First-principles data

compound	symmetry	system	theory	result	measured
HgPt4Se2S3	C2/c	-	r2SCAN+rVV10	density 10.15 g/cm³; cohesive energy 4.39 eV/atom	-
rocksalt vanadium nitride	-	-	r2SCAN	density 6.05 g/cm³; energy above competing phases 132 meV/atom; cohesive energy 5.95 eV/atom; states at Fermi level 0.80 per eV per atom	density 6.04 g/cm³ (rocksalt, X-ray density), cohesive energy 6.25 eV per atom (rock-salt)
YIr3GaSi	C2/m, No. 12	-	r2SCAN	density 12.78 g/cm³; cohesive energy 6.40 eV/atom; states at Fermi level 0.401 per eV per atom	-
YGaAl	P-6m2	-	r2SCAN+rVV10	density 4.85 g/cm³; energy above competing phases 25 meV/atom; cohesive energy 4.37 eV/atom; states at Fermi level 0.41 per eV per atom	-
LuHg3	Cmcm, No. 63	-	r2SCAN	density 14.29 g/cm³; energy above competing phases -37 meV/atom; cohesive energy 1.75 eV/atom; states at Fermi level 0.43 per eV per atom	-
rocksalt silver bromide	-	-	r2SCAN+rVV10	density 6.61 g/cm³; energy above competing phases -53 meV/atom; cohesive energy 2.76 eV/atom	density 6.473 g/cm³ (bromyrite, 298 K), cohesive energy 118.7 kcal/mol (NaCl type)
Sb2O3 (antimony(III) oxide)	P21/c, No. 14	-	r2SCAN+rVV10	density 5.69 g/cm³; cohesive energy 4.25 eV/atom	Sb2O3 (phase not stated): density 5.5 g/cm³, cohesive energy 4.14 eV per atom (heats of formation)
MgS (magnesium sulfide)	R3m, No. 160	-	r2SCAN	density 2.06 g/cm³; cohesive energy 3.98 eV/atom	MgS (Fm-3m): cohesive energy 185 kcal/mol (298 K); MgS (cubic, Fm-3m): density 2.68 g/cm³ (298 K)
Sr2CuO3 (distrontium cuprate)	Immm, No. 71	-	r2SCAN	density 5.49 g/cm³; energy above competing phases -38 meV/atom; cohesive energy 4.97 eV/atom	-
CaCu4P2	P42/mnm, No. 136	-	r2SCAN	density 5.96 g/cm³; energy above competing phases -24 meV/atom; cohesive energy 4.00 eV/atom; states at Fermi level 0.17 per eV per atom	-
K2TeF6	P-3, No. 147	-	r2SCAN	density 3.63 g/cm³; energy above competing phases 65 meV/atom; cohesive energy 3.62 eV/atom	-
Cs7AuC58	P2/m, No. 10	-	r2SCAN	density 3.19 g/cm³; energy above competing phases 22 meV/atom; cohesive energy 6.87 eV/atom; states at Fermi level 0.25 per eV per atom	-
La2OsAl3	R-3m	-	r2SCAN	density 7.33 g/cm³; energy above competing phases 104 meV/atom; cohesive energy 4.89 eV/atom; states at Fermi level 0.69 per eV per atom	-
Ra3Au	R-3c, No. 167	-	r2SCAN	density 6.17 g/cm³; energy above competing phases -7 meV/atom; cohesive energy 2.36 eV/atom; states at Fermi level 0.56 per eV per atom	-
Ni3Al2Si4	P-3m1	-	r2SCAN	density 4.72 g/cm³; energy above competing phases -4 meV/atom; cohesive energy 4.92 eV/atom; states at Fermi level 0.21 per eV per atom	-
VCo	P4/mmm, No. 123	spin polarisation off	r2SCAN	density 8.00 g/cm³; cohesive energy 4.72 eV/atom; states at Fermi level 1.08 per eV per atom	-
CsAgCdSe2	P21/c, No. 14	-	r2SCAN+rVV10	density 6.03 g/cm³; energy above competing phases 28 meV/atom; cohesive energy 2.95 eV/atom	-
RbLi2LaF6	P4/mmm, No. 123	-	r2SCAN	density 4.85 g/cm³; energy above competing phases 38 meV/atom; cohesive energy 4.94 eV/atom	-
BaHf3P4	R-3m, No. 166	-	r2SCAN	density 7.94 g/cm³; energy above competing phases 41 meV/atom; cohesive energy 5.68 eV/atom; states at Fermi level 0.25 per eV per atom	-
Ti4InB2C2	R3m, No. 160	-	r2SCAN	density 5.54 g/cm³; cohesive energy 6.35 eV/atom; states at Fermi level 0.191 per eV per atom	-
Ca3AsN	Imma, No. 74	-	r2SCAN+rVV10	density 3.29 g/cm³; energy above competing phases -152 meV/atom; cohesive energy 4.23 eV/atom	-
delafossite palladium cobaltate	-	-	r2SCAN	density 8.01 g/cm³; energy above competing phases -79 meV/atom; cohesive energy 4.70 eV/atom; states at Fermi level 0.12 per eV per atom	-
CaTiB4	P6/mmm, No. 191	-	PBE	density 3.56 g/cm³; energy above competing phases 99 meV/atom; cohesive energy 5.96 eV/atom; states at Fermi level 0.35 per eV per atom	-
Rb2KMoO3F3	R3, No. 146	-	r2SCAN	density 3.83 g/cm³; energy above competing phases -19 meV/atom; cohesive energy 4.60 eV/atom	Rb2KMoO3F3 (phase not stated): density 3.81 g/cm³ (298 K)